Simulation summary

Q: What does r²SCAN+rVV10 give for Li on Cd's site in Mg3CdTe4 (P-43m) (an ordered alloy)?
A: The closest lithium–tellurium distance, charge state 0 is 2.68 angstrom and the displacement of Li from the lattice site in charge state 0 is 0.25 angstrom.